{"compound": "HfCo2Ga", "space_group": "Fm-3m", "method": "hybrid DFT (HSE06)", "DOS near E_F (about ±0.2 eV) [states/eV per atom]": 0.454, "spin polarization near the Fermi level [%]": -45.33, "maximum spin magnetic moment on a single atom [μB]": 1.749}
{"compound": "YTiPt4Al2", "space_group": "P-6m2", "system": "at the lattice parameters of YScPt4Al2", "method": "SCAN", "DOS near E_F (about ±0.2 eV) [states/eV per atom]": 0.614}
{"compound": "Ga3In2Bi5", "space_group": "I-4m2", "system": "+2.4% biaxial strain in the (100) plane, other dimensions held", "method": "r2SCAN+SOC", "DOS near E_F (about ±0.2 eV) [states/eV per atom]": 0.133}
{"compound": "Fe3Rh4Ge", "space_group": "P4/mmm", "system": "8 GPa", "method": "hybrid DFT (HSE06)", "DOS near E_F (about ±0.2 eV) [states/eV per atom]": 0.275, "spin polarization near the Fermi level [%]": -32.43, "maximum spin magnetic moment on a single atom [μB]": 3.646}
{"compound": "L21 NbRu2Al", "system": "+1% equibiaxial strain in (001)", "method": "DFT (r2SCAN)", "DOS near E_F (about ±0.2 eV) [states/eV per atom]": 0.043, "strain energy [meV/atom]": 4.359, "average in-plane normal stress (+ tensile, − compressive) [GPa]": 4.742}
{"compound": "TiSnSe4", "space_group": "C2/m", "system": "+2.4% equibiaxial strain in (100)", "method": "OFR2", "DOS near E_F (about ±0.2 eV) [states/eV per atom]": 0.347}
{"compound": "W2MoNi", "space_group": "P4/mmm", "method": "hybrid DFT (HSE06)", "DOS near E_F (about ±0.2 eV) [states/eV per atom]": 0.669, "average electron speed at the Fermi level [10⁵ m/s]": 5.655, "modulus of rigidity (Hill average) [GPa]": 58.32, "modulus of elasticity (Hill average) [GPa]": 163.9, "elastic constant C11 [GPa]": 303.8, "elastic constant C12 [GPa]": 272.9}
{"compound": "HfIrCu", "space_group": "Cmcm", "system": "-2.25% biaxial (010) strain at constant perpendicular cell length", "method": "DFT (PBEsol)", "DOS near E_F (about ±0.2 eV) [states/eV per atom]": 0.518, "strain energy [meV/atom]": 24.63, "average in-plane normal stress (+ tensile, − compressive) [GPa]": -11.84}
{"compound": "LaAs2O4I", "space_group": "P4/mmm", "method": "r2SCAN-L", "DOS near E_F (about ±0.2 eV) [states/eV per atom]": 0.072}
{"compound": "Sc3Ni2Zn", "space_group": "P4/mmm", "system": "at the lattice parameters of Sc3Pd2Zn", "method": "DFT (r2SCAN)", "DOS near E_F (about ±0.2 eV) [states/eV per atom]": 0.659}
{"compound": "RhPt2Zn", "space_group": "I-4m2", "method": "HSE03", "DOS near E_F (about ±0.2 eV) [states/eV per atom]": 1.042, "average electron speed at the Fermi level [10⁵ m/s]": 2.521}
{"compound": "LaLi4In", "space_group": "Cmmm", "method": "PBEsol+D3(BJ)", "DOS near E_F (about ±0.2 eV) [states/eV per atom]": 0.627}
{"compound": "CaYPt2", "space_group": "P4/mmm", "system": "uniaxial strain ∥ [001]: +1.5%, transverse dimensions constant", "method": "hybrid DFT (HSE06)", "DOS near E_F (about ±0.2 eV) [states/eV per atom]": 0.426, "strain energy [meV/atom]": 1.561, "applied uniaxial stress (σ > 0 for tension) [GPa]": 1.844}
{"compound": "TaVGa", "space_group": "Imma", "system": "+0.5% equibiaxial strain in (100)", "method": "optB88-vdW", "DOS near E_F (about ±0.2 eV) [states/eV per atom]": 0.750}
{"compound": "TiZn5Sb", "space_group": "P4/mmm", "method": "WC", "DOS near E_F (about ±0.2 eV) [states/eV per atom]": 0.546}
{"compound": "HgAl2", "space_group": "Fm-3m", "method": "LAK", "DOS near E_F (about ±0.2 eV) [states/eV per atom]": 0.221, "average electron speed at the Fermi level [10⁵ m/s]": 11.01}
{"compound": "ZrZnPb2", "space_group": "P4/mmm", "system": "1.5 GPa", "method": "LDA+SOC", "DOS near E_F (about ±0.2 eV) [states/eV per atom]": 0.678}
{"compound": "ordered HgS0.25Te0.75", "space_group": "C2/m", "system": "at the lattice parameters of Sn4STe3", "method": "DFT (r2SCAN)", "DOS near E_F (about ±0.2 eV) [states/eV per atom]": 0.463}
{"compound": "VMo", "space_group": "Pm-3m", "method": "LAK", "DOS near E_F (about ±0.2 eV) [states/eV per atom]": 0.833, "average electron speed at the Fermi level [10⁵ m/s]": 5.632, "free-carrier plasma energy averaged over all directions [eV]": 7.421, "directionally averaged resistivity–mean free path product [10⁻¹⁶ Ω m²]": 6.525}
{"compound": "ScPdSi", "space_group": "P63/mmc", "method": "DFT (LDA)", "remark": "doubtful", "DOS near E_F (about ±0.2 eV) [states/eV per atom]": 0.581}
{"compound": "NbWIr6", "space_group": "P-6m2", "method": "DFT (PBEsol)", "DOS near E_F (about ±0.2 eV) [states/eV per atom]": 0.447, "modulus of rigidity (Hill average) [GPa]": 213.2, "modulus of elasticity (Hill average) [GPa]": 535.7, "elastic constant C11 [GPa]": 660.6, "elastic constant C12 [GPa]": 207.5, "elastic constant C13 [GPa]": 212.5}
{"compound": "TiAl3-type Pd3In", "space_group": "I4/mmm", "system": "+2% biaxial (110) strain at constant perpendicular cell length", "method": "DFT (LDA)", "DOS near E_F (about ±0.2 eV) [states/eV per atom]": 0.458, "average electron speed at the Fermi level [10⁵ m/s]": 5.806, "strain energy [meV/atom]": 14.76, "average in-plane normal stress (+ tensile, − compressive) [GPa]": 7.389}
{"compound": "NiCu3Al2", "space_group": "Cmmm", "method": "hybrid DFT (HSE06)", "DOS near E_F (about ±0.2 eV) [states/eV per atom]": 0.259}
{"compound": "Mo5Sn", "space_group": "Cmmm", "method": "DFT (LDA)", "DOS near E_F (about ±0.2 eV) [states/eV per atom]": 0.923}